DFT results

Calculations on RhCdSn in Amm2 with DFT (r2SCAN) yield a formation energy of -0.27 eV/atom. Calculations on Hf5Al3C in P63/mcm with DFT (r2SCAN) yield a formation energy of -0.52 eV/atom. Calculations on orthorhombic Pr2SiO4Te with DFT (r2SCAN) yield a formation energy of -3.15 eV/atom. With r2SCAN+rVV10, we obtain for cubic europium platinum chloride Eu3PtCl3 in I4132 a formation energy of -2.06 eV/atom. Calculations on monoclinic sodium tantalum nitride Na8Ta9N18 in C2/m with DFT (r2SCAN) yield a formation energy of -1.06 eV/atom. With DFT (r2SCAN), we obtain for rhombohedral ZnScInSnO6 in R3 a formation energy of -2.26 eV/atom. Calculations on trigonal CaGa4(OH)2S4 in P-3m1 with HSE06+D3 yield a formation energy of -1.23 eV/atom. Calculations on monoclinic rhodium platinum germanide RhPt5Ge2 in Cm with DFT-LDA yield a formation energy of -0.35 eV/atom. With DFT (r2SCAN), we obtain for trigonal nickel hafnium sulfide NiHf2S4 in P-3m1 a formation energy of -1.52 eV/atom. With r2SCAN+rVV10, we obtain for triclinic TeSe in P1 a formation energy of -0.01 eV/atom. With DFT (r2SCAN), we obtain for orthorhombic TaSbO4 in Pnna a formation energy of -2.42 eV/atom. With DFT (r2SCAN), we obtain for tetragonal titanium aluminum silicide TiAlSi in P4/nmm a formation energy of -0.44 eV/atom.